Relaxed structures from a DFT study of Zn on Al's site at the Al core of the 90° Shockley partial in AlAs (F-43m)

They can include metastable forms and reference structures, such as a clean host or a free molecule. Learned potentials proposed many of the starting structures, and made any amorphous part.

The defect in the dipole's cell (Al287As288Zn, charge -1), relaxed in r2SCAN:
576
Lattice="19.6482 -19.728 0.0167 22.0094 19.728 -0.0284 0 0 16.0645" pbc="T T T"
As 20.457 -16.854 0.04
Al 22.75 -16.023 0.038
As 15.686 -13.562 0.028
As 22.642 -13.56 0.022
Al 18.009 -12.74 0.026
Al 24.927 -12.695 0.01
As 10.989 -10.276 0.032
As 17.979 -10.273 0.016
Al 20.301 -9.453 0.01
Al 13.323 -9.443 0.011
As 20.339 -6.989 0.003
Al 15.71 -6.168 0.004
Al 29.545 -6.207 0.005
Al 8.627 -6.116 0.028
As 36.286 -3.787 -0.003
As 8.555 -3.647 0.033
Al 3.834 -2.868 0.035
As 18.546 -0.428 -0.005
As 38.297 -0.432 -0.005
Al 14.352 0.642 -0.002
As 35.49 2.827 0.029
As 7.647 2.88 -0.001
Al 37.811 3.7 0.014
As 30.654 6.11 0.023
As 16.725 6.19 -0.01
As 23.633 6.177 -0.005
Al 19.036 7 -0.008
Al 25.971 6.988 0.001
Al 32.994 6.958 0.01
As 19.055 9.453 0
As 26.004 9.455 0.003
Al 14.461 10.232 0.011
Al 21.364 10.28 -0.002
Al 28.335 10.279 0.012
As 14.435 12.67 0.044
As 21.326 12.738 0.002
As 28.314 12.752 0.004
Al 16.724 13.499 -0.005
Al 23.636 13.562 0.002
As 23.532 16.022 0.003
Al 18.895 16.832 -0.002
As 3.496 -0.418 0.112
Al 1.157 0.42 0.064
Al 8.115 0.426 0.067
Al 30.652 3.622 0.056
Al 31.937 -3.018 0.17
As 32.503 -0.615 0.665
As 34.766 -0.61 1.798
Zn 11.093 0.644 1.829
As 12.231 -3.608 1.891
As 28.819 -0.471 1.878
Al 24.372 0.427 1.926
As 16.993 -16.847 2.043
Al 19.301 -16.02 2.044
As 19.18 -13.56 2.032
As 26.07 -13.523 2.002
Al 14.479 -12.774 2.036
Al 21.489 -12.739 2.027
As 14.475 -10.288 2.026
As 21.453 -10.278 2.016
As 28.334 -10.261 1.997
Al 16.81 -9.459 2.025
Al 30.652 -9.513 2.001
Al 9.826 -9.416 2.043
Al 23.759 -9.446 2.012
As 30.642 -7.087 2.001
As 16.853 -6.984 2.023
As 23.788 -6.989 2.002
As 9.835 -6.921 2.036
Al 19.191 -6.167 2.011
Al 26.098 -6.175 1.996
Al 12.182 -6.092 1.973
As 19.324 -3.701 2.01
As 26.193 -3.716 1.981
Al 35.154 -3.039 2.022
Al 14.644 -2.87 1.973
Al 21.668 -2.862 1.992
Al 28.508 -2.929 1.989
As 15.081 -0.416 2.026
As 22.008 -0.411 1.976
Al 17.45 0.426 1.996
Al 39.342 0.427 2.017
As 4.247 2.868 2.025
As 17.729 2.877 1.995
As 24.691 2.878 1.98
As 10.918 3.024 1.977
Al 34.202 3.57 2.026
Al 20.054 3.711 1.997
Al 27.071 3.667 1.989
Al 6.503 3.759 1.988
Al 13.194 3.792 2.035
As 27.142 6.141 2.001
As 34.151 6.074 2.013
As 13.29 6.223 1.999
As 20.164 6.17 2.004
Al 8.709 7.033 1.968
Al 15.597 6.996 2.01
Al 22.485 7 2.006
Al 29.49 6.952 2.037
As 15.609 9.435 2.019
As 29.513 9.441 2.02
As 22.519 9.462 2.01
Al 17.905 10.264 2.013
Al 24.842 10.286 2.013
As 17.864 12.715 2.02
As 24.818 12.753 2.014
Al 20.157 13.551 2.012
Al 27.141 13.592 2.018
As 20.044 16.007 2.012
Al 22.332 16.846 2.008
As 22.019 19.302 2.018
Al 32.938 -6.309 2.094
As 5.056 -3.668 2.05
Al 7.383 -2.788 2.077
Al 4.706 0.428 2.081
As 31.765 2.783 2.108
As 32.899 -3.885 2.204
As 7.117 -0.328 2.186
Al 31.069 0.402 2.347
As 11.779 -0.449 3.849
Al 27.724 0.389 3.878
Al 22.75 -16.028 4.05
As 15.68 -13.575 4.039
As 22.633 -13.571 4.035
Al 18.004 -12.75 4.037
Al 24.927 -12.741 4.026
As 10.991 -10.285 4.044
As 17.979 -10.284 4.028
As 24.883 -10.29 4.018
Al 20.299 -9.461 4.022
Al 27.183 -9.481 4.009
Al 13.316 -9.419 4.028
As 20.339 -6.998 4.013
As 27.18 -7.046 4.006
As 13.335 -6.926 4.01
Al 29.498 -6.327 4.007
Al 22.655 -6.163 4.007
Al 15.689 -6.129 4.023
As 29.494 -3.914 3.98
As 22.78 -3.704 3.996
As 15.784 -3.65 4.022
Al 3.802 -2.874 4.046
Al 18.172 -2.862 4.009
Al 25.102 -2.875 3.988
Al 11.178 -2.817 3.978
As 3.475 -0.419 4.035
As 18.507 -0.409 4.033
As 25.4 -0.421 3.963
As 38.131 -0.423 3.961
Al 1.137 0.416 4.036
Al 20.881 0.423 3.997
Al 35.742 0.402 3.969
As 28.22 2.825 4.012
As 14.319 2.881 3.995
As 21.193 2.875 3.997
As 35.458 2.852 4.021
As 7.562 3.02 4.032
Al 16.62 3.706 4.015
Al 23.539 3.702 3.996
Al 37.796 3.686 4.012
Al 9.84 3.847 4.008
As 16.717 6.16 4.017
As 23.646 6.168 4.006
As 9.845 6.276 3.985
Al 32.994 6.947 4.028
Al 12.152 7.028 4.007
Al 19.023 6.99 4.016
Al 25.985 6.983 4.013
As 19.047 9.446 4.023
As 12.151 9.457 4.007
As 26.023 9.459 4.016
Al 14.464 10.223 4.036
Al 21.354 10.277 4.019
Al 28.355 10.302 4.027
As 21.314 12.735 4.023
As 28.359 12.791 4.021
Al 16.713 13.521 4.037
Al 23.623 13.559 4.019
As 23.506 16.018 4.019
Al 18.871 16.851 4.011
As 20.453 -16.857 4.051
Al 8.68 -6.033 4.053
As 36.266 -3.755 4.071
As 8.707 -3.517 4.065
Al 14.025 0.435 4.082
Al 30.635 3.622 4.115
As 30.648 6.108 4.064
As 14.442 12.651 4.073
Al 31.717 -3.029 4.19
Al 8.061 0.628 4.32
As 31.216 -0.615 4.586
Al 10.355 0.613 5.49
As 28.902 -0.63 5.749
As 19.165 -13.574 6.047
Al 21.476 -12.752 6.043
As 14.494 -10.262 6.032
As 21.44 -10.29 6.033
As 28.328 -10.259 6.023
Al 23.744 -9.46 6.023
Al 30.643 -9.494 6.032
Al 16.824 -9.447 6.032
As 30.628 -7.067 6.038
As 16.864 -6.979 6.017
As 23.765 -7.006 6.017
Al 19.199 -6.164 6.018
Al 26.074 -6.204 6.014
Al 12.187 -6.092 6.044
As 26.146 -3.755 6.002
As 5.011 -3.712 6.045
As 19.331 -3.702 6.004
Al 28.469 -3.044 5.99
Al 21.673 -2.865 6.006
As 34.826 -0.456 6.025
As 22.014 -0.416 5.994
Al 24.357 0.425 6
Al 39.268 0.409 6.01
As 17.745 2.868 6.014
As 24.682 2.877 6.007
As 10.974 2.957 5.967
Al 20.064 3.701 6.009
Al 27.055 3.67 6.016
Al 13.254 3.756 6.009
As 27.139 6.143 6.025
As 13.289 6.2 6.003
As 20.171 6.162 6.017
As 34.203 6.156 6.036
Al 8.701 7.034 6.002
Al 15.592 6.995 6.028
Al 22.489 6.988 6.015
As 15.606 9.438 6.046
As 29.511 9.444 6.04
As 22.518 9.45 6.021
Al 17.901 10.273 6.032
Al 24.839 10.269 6.023
As 17.859 12.724 6.047
As 24.802 12.731 6.023
Al 20.149 13.569 6.028
Al 27.121 13.56 6.023
As 20.03 16.028 6.029
Al 22.321 16.859 6.024
As 22 19.316 6.011
As 16.959 -16.858 6.055
Al 19.275 -16.037 6.055
As 26.058 -13.522 6.053
Al 14.516 -12.736 6.05
Al 9.83 -9.426 6.055
As 9.84 -6.93 6.054
Al 32.925 -6.27 6.085
As 32.873 -3.845 6.149
As 12.247 -3.607 6.056
Al 35.091 -2.914 6.067
Al 7.318 -2.821 6.054
Al 14.65 -2.805 6.061
As 6.759 -0.419 6.131
Al 4.486 0.409 6.091
Al 17.369 0.423 6.062
As 31.955 2.841 6.104
As 4.216 2.87 6.052
Al 34.281 3.685 6.064
Al 6.479 3.759 6.059
Al 29.485 6.959 6.064
As 14.99 -0.353 6.173
Al 32.553 0.432 6.32
As 10.204 -0.417 7.752
As 25.572 -0.417 7.945
Al 28.043 0.348 7.906
Al 24.909 -12.708 8.045
As 17.977 -10.278 8.044
As 24.877 -10.264 8.037
Al 20.298 -9.456 8.041
Al 27.182 -9.463 8.028
Al 13.325 -9.449 8.047
As 13.369 -6.973 8.025
As 20.336 -6.991 8.031
As 27.18 -7.028 8.028
Al 29.487 -6.264 8.043
Al 15.715 -6.16 8.031
Al 22.655 -6.159 8.027
As 29.516 -3.846 8.033
As 15.85 -3.7 8.016
As 22.786 -3.697 8.016
Al 18.209 -2.874 8.02
Al 25.112 -2.85 8.01
Al 10.833 -2.8 7.96
As 18.587 -0.43 7.999
As 38.202 -0.418 8.048
Al 20.907 0.423 7.996
As 28.269 2.816 7.993
As 7.628 2.878 8.034
As 21.201 2.876 8.016
As 14.409 3.021 8.018
Al 23.539 3.707 8.016
Al 37.786 3.686 8.049
Al 9.874 3.785 7.976
Al 16.691 3.773 8.023
As 9.85 6.226 7.994
As 16.755 6.212 8.032
As 23.64 6.168 8.025
Al 12.154 7.006 8.011
Al 19.053 7.018 8.026
Al 25.977 6.973 8.033
As 12.153 9.439 8.015
As 26.003 9.441 8.035
As 19.065 9.468 8.034
Al 14.451 10.254 8.05
Al 21.368 10.29 8.029
Al 28.332 10.263 8.049
As 21.323 12.747 8.031
As 28.301 12.732 8.038
Al 16.694 13.556 8.048
Al 23.631 13.566 8.031
As 23.517 16.023 8.027
Al 18.854 16.857 8.04
As 20.433 -16.862 8.067
Al 22.724 -16.031 8.068
As 15.682 -13.571 8.062
As 22.625 -13.57 8.054
Al 18.003 -12.746 8.058
As 10.991 -10.284 8.066
Al 8.61 -6.141 8.063
As 8.519 -3.682 8.069
As 36.233 -3.724 8.082
Al 3.816 -2.87 8.062
Al 31.77 -2.95 8.144
As 31.457 -0.584 8.135
As 3.455 -0.422 8.132
Al 35.819 0.349 8.144
Al 1.115 0.41 8.073
Al 7.917 0.401 8.11
As 35.47 2.826 8.064
Al 30.668 3.58 8.099
As 30.663 6.083 8.062
Al 32.996 6.948 8.052
As 14.416 12.695 8.085
Al 13.964 0.625 8.265
Al 11.651 0.623 9.41
As 12.261 -3.588 9.903
Al 24.388 0.416 9.947
As 26.065 -13.526 10.035
As 28.335 -10.262 10.028
Al 30.653 -9.501 10.037
Al 23.749 -9.449 10.048
As 30.643 -7.077 10.034
As 16.858 -6.991 10.047
As 23.773 -6.993 10.039
Al 19.194 -6.169 10.041
Al 26.081 -6.178 10.033
Al 12.191 -6.078 9.996
As 19.331 -3.704 10.035
As 26.17 -3.724 10.025
Al 21.673 -2.861 10.023
Al 28.479 -2.924 10.027
Al 14.698 -2.829 10.004
As 28.814 -0.481 10.042
As 15.285 -0.433 10.043
As 22.027 -0.412 9.999
Al 17.554 0.415 10.03
Al 39.347 0.417 10.041
As 10.97 2.947 9.971
As 17.773 2.874 10.025
As 24.702 2.871 10.015
Al 20.079 3.713 10.027
Al 27.086 3.65 10.015
Al 6.484 3.755 10.014
Al 13.23 3.816 9.992
As 27.15 6.13 10.033
As 13.297 6.247 10.032
As 20.18 6.171 10.032
Al 8.706 7.031 9.995
Al 15.603 7.013 10.035
Al 22.494 7.002 10.033
As 15.61 9.453 10.049
As 22.524 9.463 10.038
Al 17.905 10.28 10.04
Al 24.844 10.285 10.04
As 17.862 12.73 10.043
As 24.813 12.75 10.041
Al 20.154 13.562 10.039
Al 27.134 13.585 10.047
As 20.041 16.014 10.034
Al 22.328 16.849 10.035
As 16.983 -16.853 10.076
Al 19.288 -16.025 10.077
As 19.176 -13.564 10.065
Al 14.479 -12.779 10.071
Al 21.482 -12.742 10.062
As 14.479 -10.293 10.06
As 21.446 -10.281 10.05
Al 16.813 -9.462 10.055
Al 9.831 -9.418 10.076
As 9.844 -6.92 10.066
Al 32.914 -6.202 10.108
As 5.037 -3.678 10.076
Al 7.359 -2.8 10.109
Al 35.11 -2.806 10.092
As 34.591 -0.432 10.091
Al 4.651 0.42 10.12
As 31.804 2.735 10.149
As 4.227 2.865 10.053
Al 34.219 3.554 10.082
As 34.158 6.066 10.054
Al 29.501 6.933 10.072
As 29.519 9.429 10.056
As 22.029 19.305 10.051
As 32.868 -3.761 10.173
As 7.029 -0.352 10.25
Al 31.229 0.305 10.325
As 11.808 -0.39 11.715
Al 35.915 0.377 11.92
Al 27.184 -9.479 12.037
As 20.337 -6.995 12.05
As 27.181 -7.045 12.038
As 13.339 -6.927 12.033
Al 29.5 -6.324 12.04
Al 22.652 -6.16 12.045
As 29.493 -3.915 12.014
As 15.811 -3.68 12.043
As 22.773 -3.702 12.038
Al 18.192 -2.868 12.039
Al 25.094 -2.876 12.03
Al 11.204 -2.769 11.968
As 25.36 -0.422 12.021
Al 14.094 0.413 11.977
Al 20.938 0.425 12.033
Al 27.669 0.4 11.951
As 14.329 2.876 11.98
As 21.207 2.88 12.035
As 7.566 3.005 12.045
Al 16.628 3.705 12.016
Al 23.547 3.71 12.023
Al 9.848 3.814 11.983
As 16.723 6.16 12.037
As 23.651 6.175 12.036
As 9.854 6.253 11.995
Al 12.152 7.038 12.029
Al 19.029 6.989 12.036
Al 25.988 6.992 12.034
As 19.053 9.443 12.042
As 12.152 9.468 12.041
As 26.026 9.468 12.044
Al 21.358 10.277 12.044
As 21.319 12.735 12.046
As 28.365 12.8 12.048
Al 23.626 13.56 12.047
As 23.511 16.018 12.045
Al 18.892 16.855 12.046
As 20.454 -16.856 12.085
Al 22.75 -16.029 12.085
As 15.692 -13.565 12.075
As 22.634 -13.571 12.069
Al 18.011 -12.743 12.071
Al 24.928 -12.739 12.058
As 10.991 -10.288 12.078
As 17.982 -10.279 12.062
As 24.884 -10.288 12.051
Al 20.301 -9.457 12.058
Al 13.315 -9.421 12.056
Al 15.698 -6.149 12.051
Al 8.688 -6.021 12.075
As 36.278 -3.737 12.057
As 8.725 -3.501 12.082
Al 3.806 -2.874 12.078
As 3.494 -0.418 12.105
As 18.604 -0.425 12.06
As 38.27 -0.418 12.058
Al 1.158 0.418 12.074
As 28.215 2.826 12.058
As 35.496 2.839 12.073
Al 30.648 3.572 12.139
Al 37.805 3.697 12.053
As 30.656 6.075 12.102
Al 32.995 6.941 12.058
Al 14.459 10.255 12.053
Al 28.359 10.309 12.052
As 14.434 12.692 12.072
Al 16.714 13.546 12.052
Al 31.717 -3.031 12.219
Al 8.072 0.61 12.326
As 31.246 -0.62 12.743
Al 10.407 0.642 13.416
As 28.926 -0.61 13.787
As 28.338 -10.257 14.046
Al 26.088 -6.198 14.048
As 19.329 -3.705 14.047
As 26.168 -3.749 14.04
Al 28.488 -3.022 14.01
Al 21.669 -2.865 14.047
As 34.908 -0.457 13.977
Al 17.464 0.424 14.047
Al 24.32 0.444 14.036
Al 39.387 0.428 14.049
As 17.731 2.875 14.039
As 24.673 2.891 14.045
As 10.955 2.98 13.976
Al 20.061 3.706 14.039
Al 27.039 3.703 14.032
Al 13.227 3.76 13.955
As 13.29 6.199 14.025
As 20.168 6.165 14.046
Al 8.712 7.032 14.013
Al 15.591 6.997 14.038
Al 22.489 6.994 14.044
Al 17.907 10.26 14.05
As 17.872 12.707 14.049
As 16.983 -16.849 14.095
Al 19.294 -16.025 14.094
As 19.177 -13.563 14.083
As 26.069 -13.521 14.08
Al 14.516 -12.735 14.078
Al 21.486 -12.743 14.078
As 14.492 -10.26 14.064
As 21.448 -10.282 14.067
Al 23.753 -9.452 14.057
Al 30.651 -9.486 14.068
Al 9.83 -9.416 14.082
Al 16.824 -9.45 14.068
As 30.648 -7.054 14.069
As 16.863 -6.984 14.056
As 23.776 -6.998 14.053
As 9.842 -6.918 14.081
Al 32.95 -6.273 14.111
Al 19.198 -6.167 14.057
Al 12.19 -6.085 14.06
As 5.029 -3.699 14.075
As 12.252 -3.594 14.058
Al 14.664 -2.878 14.072
Al 35.15 -2.92 14.062
Al 7.346 -2.817 14.08
As 15.085 -0.424 14.051
As 21.999 -0.414 14.059
Al 4.55 0.417 14.149
As 4.237 2.873 14.084
Al 34.305 3.678 14.082
Al 6.503 3.759 14.081
As 27.132 6.169 14.055
As 34.202 6.151 14.069
Al 29.484 6.967 14.079
As 15.605 9.441 14.059
As 22.519 9.455 14.052
As 29.512 9.453 14.067
Al 24.841 10.276 14.052
As 24.809 12.739 14.053
Al 20.162 13.556 14.056
Al 27.13 13.571 14.052
As 20.056 16.012 14.053
Al 22.344 16.853 14.06
As 22.078 19.314 14.07
As 32.924 -3.841 14.166
As 6.851 -0.407 14.208
As 31.968 2.814 14.173
Al 32.661 0.428 14.439
As 10.552 -0.336 15.759
Al 27.933 0.416 15.89
Al 25.116 -2.858 16.037
Al 10.88 -2.772 15.99
As 25.537 -0.411 15.967
Al 35.981 0.385 15.974
As 28.245 2.858 16.015
As 14.3 3.026 16.04
Al 16.653 3.748 16.049
Al 9.873 3.816 16.004
As 9.851 6.247 16.019
Al 12.158 6.999 16.039
As 12.159 9.432 16.046
As 24.9 -10.247 16.067
Al 27.208 -9.44 16.055
As 13.361 -6.965 16.054
As 27.23 -6.991 16.057
Al 22.66 -6.159 16.061
As 15.841 -3.702 16.063
As 22.788 -3.695 16.053
As 29.612 -3.747 16.057
Al 18.204 -2.88 16.058
Al 20.878 0.429 16.051
As 21.182 2.881 16.053
Al 23.524 3.717 16.05
